Simulation summary

Compound & Case & Functional & Remark & Result \\
\hline
an O vacancy near the interface of orthorhombic HfO2(100) on amorphous SiO2 & 3.0 Å into the orthorhombic HfO2 from interface 1, at a site bonded to 4 Hf & HSE & one site in one model & net spin moment (charge state +1) 1 μB; shortest distance across the vacancy, Hf-Hf (charge state +1) 3.54 Å; largest Hirshfeld spin of one atom, on Hf (charge state +1) 0.27 μB \\
Si vacancy with N in place of C beside it near the interface of nitrided SiO2 on the polar faces of 4H-SiC & Si-face 4H-SiC(0001)/nitrided SiO$_{2}$ interface 1, 3.2 Å on the 4H-SiC side & HSE & one site in one model & net spin moment (charge state -2) 1 μB; largest Hirshfeld spin of one atom, on C (charge state -2) 0.53 μB \\